## Li3Mg2SbO6 (C2/m)
r2SCAN shifted to the HSE06 gap results
onset of direct absorption at 1 per μm: 5.85 eV
calculated onset above band gap: 0.15 eV
onset of direct absorption at 10 per μm: 6.20 eV
direct absorption at 589 nm: 0.00 per μm
efficiency of an ideal solar cell 0.5 μm thick by direct absorption: 0.0 %

## CrCuO4 (C2/c, no. 15)
r2SCAN results
shear modulus: 14.3 GPa
Young's modulus: 33.4 GPa
Poisson ratio: 0.16
density: 3.43 g/cm³
hydrostatic bulk modulus: 11.5 GPa
universal anisotropy index: 15

## V2TaSnO8 (Cmmm, no. 65)
r2SCAN+U results
bulk modulus: 235 GPa

## ThSrNa2Cl8 (P2/m, no. 10)
r2SCAN+rVV10 shifted to the HSE06 gap results
refractive index at 589 nm (at 38° from a): 1.66
refractive index at 589 nm (along b): 1.69
refractive index at 589 nm (at 40° from c): 1.70

## GaZnMg6 (Amm2, no. 38)
r2SCAN results
quadrupole coupling size (Ga): 13.7 MHz
highest NQR line (Ga): 6.85 MHz

## Ir3MgSc2 (Cmmm, no. 65)
r2SCAN results
shear modulus: 83.2 GPa
Young's modulus: 215 GPa
Poisson ratio: 0.29
density: 12 g/cm³
hydrostatic bulk modulus: 172 GPa
universal anisotropy index: 0.07

## VMnGa5 (Cmmm)
r2SCAN results
field gradient Vzz (V): -4.33 ×10²¹ V/m²
field gradient's asymmetry (V): 0.35
quadrupole coupling size (V): 5.44 MHz
highest NQR line (V): 1.15 MHz
field gradient Vzz (Mn): -5.48 ×10²¹ V/m²
field gradient's asymmetry (Mn): 0.55

## YbCu4Cd (F-43m)
r2SCAN results
colour CIELAB (L*): 81
colour CIELAB (a*): -3
colour CIELAB (b*): 2
colour CIELAB (C*): 4

## Ca6Sb2AsP (P21/c)
r2SCAN+rVV10 shifted to the HSE06 gap results
refractive index at 589 nm (at 10° from c): 3.54
refractive index at 589 nm (nearly perpendicular to the bc plane): 3.56
refractive index at 589 nm (along b): 3.68

## MgV4O8 (C2)
r2SCAN+U results
gap slope with pressure: -28.2 meV/GPa
calculated gap slope with log volume: 3.69 eV
calculated least direct gap slope with log volume: 3.00 eV
log moment slope with log volume: 0.26
hydrostatic bulk modulus: 131 GPa

## Cs2PdI6 (Fm-3m)
HSE06 results
calculated least direct gap: 0.56 eV
calculated band gap with spin-orbit coupling: 0.40 eV
calculated least direct gap with spin-orbit coupling: 0.64 eV

## SnYLa2 (P4/mmm, no. 123)
r2SCAN results
mean Bader charge (La): 0.50 e
mean Bader charge (Y): 0.99 e
mean Bader charge (Sn): -2.00 e

## Ba3SrCa2S6 (C2/m)
r2SCAN+rVV10 results
volume: 28.3 Å³ per atom

## Al2In2Mg7 (C2/m, no. 12)
r2SCAN results
interband ε2 (0.5 eV): 180
interband ε2 (0.75 eV): 121
interband ε2 (1 eV): 81
interband ε2 (1.25 eV): 56
interband ε2 (1.5 eV): 34
interband ε2 (2 eV): 15

## VTiSe2I2 (Imm2, no. 44)
r2SCAN+rVV10 results
magnetisation: 0.22 T

## La2CaTe4 (P2/m, no. 10)
r2SCAN results
r2SCAN gap without the coupling: 1.13 eV

## Ga2Zr (Imma, no. 74)
r2SCAN results
plasma frequency: 2.74 eV
rms Fermi velocity: 5.80 ×10⁵ m/s
resistivity times mean free path: 41.4 ×10⁻¹⁶ Ω m²
lowest plasma frequency: 2.58 eV
highest plasma frequency: 2.84 eV
resistivity times mean free path along best axis: 37.0 ×10⁻¹⁶ Ω m²

## Pu3NaK4O12 (C2/m, no. 12)
r2SCAN+U results
field gradient Vzz (Na): -0.122 ×10²¹ V/m²
field gradient's asymmetry (Na): 0.01
quadrupole coupling size (Na): 0.308 MHz
highest NQR line (Na): 0.154 MHz

## CsCoHP3O10 (C2)
HSE06 results
calculated band gap: 2.96 eV

## TiNi2Pd3 (Cmmm)
r2SCAN results
field gradient Vzz (Ti): 0.52 ×10²¹ V/m²
field gradient's asymmetry (Ti): 0.64
quadrupole coupling size (Ti): 3.09 MHz
highest NQR line (Ti): 0.633 MHz
field gradient Vzz (Ni): 1.11 ×10²¹ V/m²
field gradient's asymmetry (Ni): 0.59

## boyleite (ZnSO4·4H2O)
r2SCAN+rVV10 results
electron mass (at 17° from c): 0.48 m_e
electron mass (at 17° from the normal to the bc plane): 0.49 m_e
electron mass (along b): 0.50 m_e

## K2C5O9N8 (P-1, no. 2)
HSE06 results
calculated band gap: 3.60 eV

## Y3InGa (Fmm2)
r2SCAN results
mean Bader charge (Y): 1.46 e
mean Bader charge (In): -2.10 e
mean Bader charge (Ga): -2.28 e

## Pd5La3 (P-62m, no. 189)
r2SCAN results
absorption of a small sphere in water (400 to 700 nm): 15 μm²/μm³
absorption of a small sphere in water (700 to 1350 nm): 7.8 μm²/μm³

## LaAgAu (P-6m2)
r2SCAN results
reflectance (450 nm): 54 %
reflectance (550 nm): 55 %
reflectance (633 nm): 64 %
reflectance (650 nm): 68 %

## Co4SrBa3O12 (Pmm2, no. 25)
r2SCAN+U results
nearest neighbours (Co–O): 1.87 Å
nearest neighbours (Sr–O): 2.73 Å
nearest neighbours (Ba–O): 2.78 Å

## Zn8Pt3 (C2/m, no. 12)
r2SCAN results
interband ε2 (3 eV): 14
interband ε2 (5 eV): 7.6

## CuIr2Rh6 (C2/m, no. 12)
r2SCAN results
interband ε2 (3 eV): 17
interband ε2 (5 eV): 4.5

## In4GeSe4 (Pa-3, no. 205)
r2SCAN+rVV10 results
mean Bader charge (In): 0.92 e
mean Bader charge (Ge): -0.40 e
mean Bader charge (Se): -0.82 e

## HgLa2O4 (C2/m, no. 12)
HSE06 results
calculated least direct gap: 3.99 eV
calculated band gap with spin-orbit coupling: 3.80 eV
calculated least direct gap with spin-orbit coupling: 4.00 eV

## MoBaON2 (C2221, no. 20)
HSE06 results
calculated band gap: 1.86 eV

## OsCr2TlO8 (Cmmm, no. 65)
r2SCAN+U results
nearest neighbours (Os–O): 1.88 Å
nearest neighbours (Cr–O): 1.93 Å
nearest neighbours (Tl–O): 2.08 Å